Computed values

compound & space group & case & method & remark & formation energy [eV] \\
\hline
MoCr2Si6 & C222 & neutral Mo vacancy, 36-atom cell, from the pure elements & PBE & doubtful: it includes the strain energy of another functional's geometry & 2.8 \\
B20 NiSi & P2$_1$3 & neutral silicon-site vacancy, 32-atom supercell, Si-rich conditions & RPBE & doubtful: it includes the strain energy of another functional's geometry & -0.6 \\